r²SCAN+rVV10 run on β-Ga₂O₃(010) slab in vacuum (10 cation layers, bulk space group C2/m), hkl in the 12.2 × 3.0 × 5.8 Å cell setting, 2 NH₃/69 Å² adsorbed on each face (remark: not checked against measurements) finished: surface stress along the cell's 5.81 Å edge (positive if tensile) = 0.10 N/m, surface stress perpendicular to the cell's 5.81 Å edge (positive if tensile) = -0.54 N/m, magnitude of the shear surface stress along the cell's 5.81 Å edge = 0.39 N/m